| Formula | System | Theory | Remark | Band composition (share of the assigned motion) [%] |
|---|---|---|---|---|
| alpha-cristobalite SiO2 (101) surface carrying 4.9 × 10¹⁴ single silanols/cm² | band of the torsion of OH bonded to Si (mixed with the rock of CH3 bonded to C; the higher in wavenumber of 2 such; one mode per cell) at the reacting site after the step O-H* + SiMe3(NEt2) → O-SiMe2(NEt2)* + CH4, 1.6 nm² cell | r2SCAN+rVV10 | the product may have lower forms | 40 |